Calculated properties

## Cu3In2 (P-3m1)
PET-OMAD-S (machine-learned potential) results
formation energy: 0.02 eV per atom

## Ni4Ta3 (I4/mmm)
r2SCAN meta-GGA results
formation energy: -0.27 eV per atom

## GaLaPdSi (Cmcm)
DFT (PBEsol) results
formation energy: -0.86 eV per atom

## Cl6GaTl (C2)
r2SCAN meta-GGA results
remark: doubtful: it includes the strain energy of another functional's geometry
formation energy: -1.06 eV per atom

## Mg2PbSnTe4 (P2/m)
DFT (PBEsol) results
formation energy: -0.56 eV per atom

## Cs2YScTe4 (P-3m1)
HSE06 hybrid DFT results
formation energy: -1.53 eV per atom

## Mg6Se8Ti (Fm-3m)
DFT (PBEsol) results
formation energy: -1.20 eV per atom

## Bi2CaO6Sn (P-6m2)
HSE06 hybrid DFT results
formation energy: -1.51 eV per atom